| Crystal | Symmetry | System | Functional | Remark | Isotropic hf interaction constant a of ⁶⁹Ga [MHz] | Axial hyperfine coupling constant b of ⁶⁹Ga (with A∥ = a + 2b) [MHz] |
|---|---|---|---|---|---|---|
| monoclinic Ga2O3 | - | In_Ga-Mg_Ga complex, charge 0, spin 1/2, on the Ga site with 6 O at a mean 2.00 Å and the Ga site with 6 O at a mean 2.00 Å, about C1 symmetry, nucleus: Ga with 6 O at 1.93 to 2.09 Å, 2.09 Å from the atom with the most spin | HSE06 | the isotropic part lacks core polarization | -41.2 | 0.32 |
| wurtzite GaN | P63mc | Li on Ga's site next to Mn on Ga's site, charge -2, spin 2, about Cs symmetry, nucleus: Ga with 4 N at 1.89 to 1.97 Å, 3.13 Å from the atom with the most spin, mean of 2 alike | PBEsol on HSE06 geometries | the isotropic part lacks core polarization | 14.6 | 0.86 |